MS2 gives In2AlGaSe4 [I-42m] a volume per atom of 25 Å^3/atom.

r²SCAN predicts that Al2 As4 In3 Sb1 [R3m, rhombohedral] has a volume per atom of 27 Å^3/atom.

r²SCAN0 gives Be1 S1 Te3 Zn3 [R3m, rhombohedral] a volume per atom of 24 Å^3/atom.

r²SCAN gives Al6As5Sb [P-4m2] (at 1 GPa) a volume per atom of 24 Å^3/atom.

OFR2 gives Co4 Ge4 Nb1 Ta3 [P-43m, cubic] a volume per atom of 15 Å^3/atom.

sX-LDA gives Li2AlF5 [P4/mmm] (remark: doubtful: the cell isn't fully relaxed) a volume per atom of 11 Å^3/atom.

r²SCAN gives Cu2 O2 Sr1 [I41/amd, tetragonal] ([001] axis strained uniaxially by +2%) a volume per atom of 15 Å^3/atom.

r²SCAN gives Cu3 In1 O2 [R-3m, rhombohedral] (at a pressure of 5 GPa) a volume per atom of 15 Å^3/atom.